Simulation summary

A C atom (bonded to 3 H and C; one of 3 alike) of intact adsorbed tBuNH2 on bare (110)-oriented molybdenum surface (coverage 0.89 per nm²) was studied in r²SCAN+rVV10, where its minimum C–H bond length equals 1.09 Å, its longest C-H bond distance equals 1.10 Å, its C–C bond length equals 1.52 Å and its height above the topmost non-hydrogen atom of the adsorbate-free surface equals 3.3 Å.